Crystal  Space group  Case  Functional  Remark  Electron effective mass m* [m_e]
monoclinic hafnium titanium oxide HfTi3O8  Cm  biaxial ε∥ = -3.6%, (001) plane  WC  doubtful  2.22
monoclinic Mo4Se7Te  Cm  +2% axial strain in the [001] direction  r2SCAN+D3(BJ)  -  0.70
CdZnSeTe  P3m1  -  DFT (PBE)  -  0.07
monoclinic B2NP  Cm  -  GFN1-xTB (tight binding)  -  0.89